Relaxed structures from a DFT study of the gas-phase silylation MoCl4 + Si2Cl6 → Mo(SiCl3)Cl3 + SiCl4

They can include metastable forms and fragments. Learned potentials proposed many of the starting structures.

The products' complex (10 Cl, 1 Mo and 2 Si atoms, triplet), relaxed in ωB97X-D3(BJ):
13
pbc="F F F"
Mo 2.104 1.005 0.883
Cl 1.993 1.997 -1.098
Cl 4.093 0.683 1.805
Cl -1.692 1.827 -0.868
Cl 0.311 0.922 2.182
Cl -3.227 -0.765 -2.203
Si -3.181 0.485 -0.622
Cl -4.941 1.464 -0.493
Cl -2.878 -0.571 1.068
Si 1.897 -1.264 0.025
Cl 1.906 -2.601 1.56
Cl 0.164 -1.496 -1.019
Cl 3.451 -1.687 -1.22

The reactants' complex (10 Cl, 1 Mo and 2 Si atoms, triplet), relaxed in ωB97X-D3(BJ):
13
pbc="F F F"
Mo -0.166 2.561 -0.104
Cl -1.127 3.548 -1.863
Cl 0.339 4.4 1.071
Cl 1.911 1.769 -0.343
Cl -1.51 1.596 1.4
Cl 1.928 -1.464 -1.89
Si 0.066 -1.452 -1.115
Cl -0.867 0.322 -1.63
Cl -1.055 -2.896 -1.986
Si 0.107 -1.933 1.15
Cl -1.789 -2.006 1.846
Cl 1.23 -0.659 2.238
Cl 0.932 -3.786 1.226
